Calculated properties

We ran PBEsol on HSE06 geometries on Ga on Si's site next to interstitial F in 4H-SiC [P63mc] (4H polytype, charge -1, spin 1/2, on the hexagonal site of Si, about C1 symmetry, nucleus: Si with 1 F at 1.79 Å and 4 C at 1.89 to 1.94 Å, 1.89 Å from the atom with the most spin) (remark: this charge is never the stable one) and found that its integrated spin magnetization in the atom's Voronoi volume is -0.003 electrons.
When the Ti–Mg complex (Ti_Hf–Mg_Hf) in polar orthorhombic HfO₂ [Pca2₁] (charge -1, spin 1/2, about C1 symmetry, nucleus: Ti with 7 O at 1.78 to 2.52 Å, part of the defect, 3.53 Å from the atom with the most spin) is calculated with HSE06 (remark: this charge is never the stable one; the electron may be partly the host's own), the integrated spin magnetization in the atom's Voronoi volume is -0.001 electrons and the d-projected spin magnetization within the atom's PAW sphere is -0.001 electrons.